DFT results

According to optB86b-vdW, tetragonal TlHgF (P4mm, tetragonal) has a calculated E_gap of 0.5 eV.
At the DD-r²SCANH with spin-orbit coupling level, orthorhombic K2AgNbO4 (Amm2, orthorhombic) shows a calculated E_gap of 4.1 eV.
According to GGA-PBE, YbSbN2 (R-3m) has a calculated E_gap of 0.0 eV.
According to HSE, ilmenite-type TlSbO3 has a calculated E_gap of 3.3 eV.
According to HSE, Tl4(IO3)I3 (Cm) has a calculated E_gap of 2.2 eV.
According to r²SCAN, Ce2OsPt (Amm2) has a calculated E_gap of 0.0 eV.
According to r²SCAN, monoclinic ordered K0.5Na0.5IO3 (P2_1, monoclinic) has a calculated E_gap of 4.1 eV.
According to r²SCAN, LiIn2SbO6 (Pmn21) has a calculated E_gap of 2.6 eV.
At the HSE level, RbAg2VS4 (I-42m) shows a calculated E_gap of 0.6 eV.
At the HSE level, cubic Cs2TeF6 (Fm-3m, cubic) shows a calculated E_gap of 5.4 eV.
At the r²SCAN level, monoclinic CsLa(SeO4)2 (P2_1/c, monoclinic) shows a calculated E_gap of 4.7 eV.
According to GW (G₀W₀@r²SCAN), alpha-SnS (Pnma) has a calculated E_gap of 1.3 eV. In experiments on it, the band gap is 1.08 eV (orthorhombic, single crystal, 300 K, indirect, optical absorption).
At the HSE06+D3 level, trigonal CdAlCl4 (P-3, trigonal) shows a calculated E_gap of 3.8 eV.
At the DD-r²SCANH with spin-orbit coupling level, rhombohedral AlRhO3 (R3m, rhombohedral) shows a calculated E_gap of 4.1 eV.
According to r²SCAN, cubic LiZnSb has a calculated E_gap of 1.2 eV.
According to r²SCAN, cubic Sr2TiGeO6 (Fm-3m, cubic) has a calculated E_gap of 3.2 eV.
At the DD-RSH-CAM with spin-orbit coupling level, tetragonal Zn2GeSe4 (P-42m, tetragonal) shows a calculated E_gap of 1.9 eV.
According to HSE, Li2CdSiS4 (Pmn21) has a calculated E_gap of 3.9 eV. In experiments on it, the band gap is 3.76 eV (orthorhombic).
According to DD-RSH-CAM with spin-orbit coupling, Tl3BiF6 (R3) has a calculated E_gap of 5.4 eV.
At the HSE level, monoclinic RbBeSb (C2/m, monoclinic) shows a calculated E_gap of 1.4 eV.
At the GW (G₀W₀@r²SCAN) level, monoclinic Ca5(BO3)3F (Cm, monoclinic) shows a calculated E_gap of 7.3 eV.
At the r²SCAN+rVV10 level, RbNaB2Cl8 (R-3m) shows a calculated E_gap of 5.9 eV.
At the HSE level, orthorhombic NaF3 (Pnnm, orthorhombic) shows a calculated E_gap of 4.5 eV.
At the HSE level, BiSb3O6 (P-1) shows a calculated E_gap of 2.9 eV.